DFT results

compound	symmetry	functional	direct absorption edge (α = 1 μm⁻¹) [eV]	calculated absorption onset relative to the band gap [eV]	direct absorption edge (α = 10 μm⁻¹) [eV]	direct contribution to the absorption coefficient at 589 nm [per μm]	ideal solar conversion efficiency of a 0.5 micron thick PV cell without phonon-assisted absorption [%]
triclinic C6H16Cl4N2O4Pd	P-1, triclinic	r²SCAN+rVV10 shifted to the HSE06 gap	3.72	0.16	4.93	0.00	0.4
monoclinic LaRb3S6Y2	C2/m, monoclinic	r²SCAN+rVV10 shifted to the HSE06 gap	3.78	0.45	3.92	0.00	0.4